Simulation summary

Ti<sub>3</sub>La<sub>2</sub>Na<sub>2</sub>O<sub>10</sub> (space group I4/mmm), 8 GPa | DFT (r2SCAN) | electron band mass: 0.60 m0
B5Sb3As2 (space group Imm2) | DFT (PBEsol) | electron band mass: 0.30 m0
HfSn3Se6S2, sheet, +0.75% biaxial strain in its plane | DFT (PBE) | electron band mass: 0.32 m0
In2GaAlP4 (space group Cm) | DFT (PBE) | electron band mass: 0.12 m0